Simulation summary

compound & space group & case & lab value & method & remark & result \\
\hline
WMoSe4 & Pmma & -2% biaxial strain in the (100) plane & - & MACE-MPA-0+D3(BJ) (machine-learned potential) & - & strain energy 11.51 meV/atom; mean in-plane stress σ_∥ (positive = tensile) -4.484 GPa \\
TiZrPTe₂ & - & free-standing 2D crystal & - & PBE & - & workfunction 4.98 eV \\
Ba₃SrNb₂O₉ & P3̄m1 & (0001) in-plane biaxial strain of -1.5% & - & LDA & - & strain energy 4.147 meV/atom; mean in-plane stress σ_∥ (positive = tensile) -3.014 GPa \\
MnCoPt & I4mm & +0.5% biaxial strain in the (100) plane & - & PBEsol & - & density of electronic states g(E) within roughly 0.4 eV on either side of the Fermi level 1.189 states/eV per atom; maximum site-projected spin moment 2.864 Bohr magnetons; strain energy -0.123 meV/atom; mean in-plane stress σ_∥ (positive = tensile) -0.117 GPa \\
BaSrZr₂O₆ & P4/mmm & (001) in-plane biaxial strain of +3.6% & - & PBEsol & - & strain energy 37.97 meV/atom; mean in-plane stress σ_∥ (positive = tensile) 11.14 GPa \\
TiZrSe₃Te & P2₁/m & - & - & PBE+D3(BJ) & - & density of electronic states g(E) within roughly 0.4 eV on either side of the Fermi level 0.320 states/eV per atom \\
AlB2-type scandium diboride & P6/mmm & - & - & r²SCAN & - & density of electronic states g(E) within roughly 0.2 eV on either side of the Fermi level 0.280 states/eV per atom; mean magnitude of the group velocity on the Fermi surface 6.343 10⁵ m/s \\
In2GaSeS3 & P3m1 & - & - & LDA & - & density of electronic states g(E) within roughly 0.2 eV on either side of the Fermi level 0.411 states/eV per atom \\
SnSi₇C₈ & R3m & (0001) in-plane biaxial strain of +1% & - & PBE & - & directional harmonic mean hole mass ⟨1/m_h*⟩⁻¹ 0.626 m₀; strain energy 3.464 meV/atom; mean in-plane stress σ_∥ (positive = tensile) 4.954 GPa \\
TaVCN & P3m1 & +4.5% biaxial strain in the (10-10) plane & - & TPSS & - & density of electronic states g(E) within roughly 0.2 eV on either side of the Fermi level 0.729 states/eV per atom; mean magnitude of the group velocity on the Fermi surface 2.641 10⁵ m/s \\
InAlSb₂ & P4̄m2 & under 2 GPa & - & LDA & without LO-TO splitting & maximum zone-center phonon frequency (no LO-TO splitting) 325 cm-1 \\
strontia & P4/nmm & - & SrO (Fm-3m): band gap = 5.8 eV & HSE06 & - & theoretical energy gap 4.61 eV \\